Simulation summary

## (SF$_3$)(BF$_4$) (#143)
HSE06 hybrid DFT results
calculated band gap E$_g$: 7.74 eV

## SrCu$_2$Sn$_2$Te$_4$(101) surface (#8)
r2SCAN+rVV10 results
surface formation energy: 0.41 J m⁻²

## BaCo2MnO6 (R-3), temperature: 300
r2SCAN+U results
remark: without scattering by spins
maximum directional κ$_L$ at 300 K from the r2SCAN+U phonon Boltzmann transport equation: 39.65 W/(m K)
average lattice thermal conductivity of the isotopically pure crystal at 300 K (BTE, r2SCAN+U): 28.84 W/(m K)
lattice thermal conductivity along the a axis at 300 K from the Boltzmann transport equation with r2SCAN+U: 39.65 W/(m K)
b-axis κ$_L$ at 300 K from the phonon BTE with r2SCAN+U: 39.65 W/(m K)
r²SCAN+U Boltzmann transport lattice thermal conductivity κ$_{lat}$ along [001] at 300 K: 6.99 W/(m K)

## RbSnBi(100) surface (#20)
r2SCAN meta-GGA results
surface formation energy: 0.18 J m⁻²

## Be$_2$SnGeP$_4$ (#82)
strained cells' levels (r2SCAN, without spin-orbit coupling) results
electron deformation potential: 1.6 eV

## LiSc2CoC4 (Immm)
r2SCAN meta-GGA results
largest local moment: 0.55 μ_B
spontaneous magnetization: 0.00 T
abs((N_↑ − N_↓)/(N_↑ + N_↓)) at E$_F$: 0.00 %
magnetic energy difference ΔE = E$_{other}$ − E$_{FM}$ (lowest-energy other order): -4.1 meV per magnetic atom

## PrBiO$_3$ (#161)
r2SCAN meta-GGA results
V/N: 17.0 Å³/atom

## Ga$_6$GeAs$_4$Se$_5$ (#44)
r2SCAN meta-GGA results
ΔH$_f$: -0.51 eV atom⁻¹

## Ca$_2$Ti$_3$O$_8$ (#166)
r2SCAN+rVV10 results
ΔH$_f$: -3.42 eV atom⁻¹

## RbIrTaO$_6$ (#44), temperature: 300
Boltzmann equation in r2SCAN results
remark: without scattering by spins
orientationally averaged κ$_{lat}$ at 300 K from r2SCAN: 1.71 W/(m K)
r2SCAN BTE phonon thermal conductivity κ$_{ph}$ in the direction of poorest heat conduction at 300 K: 1.59 W/(m K)
κ$_L$ anisotropy (max/min) at 300 K from the r²SCAN phonon BTE: 1.15

## P$_2$S$_3$ (#34)
r2SCAN+rVV10 results
crystal density: 2.29 g/cc
energy relative to competing phases: 32 meV per atom
cohesive energy E$_c$: 3.44 eV atom⁻¹

## GaAl$_4$N$_5$ (#119)
HSE06 hybrid DFT results
ΔH$_f$: -1.30 eV atom⁻¹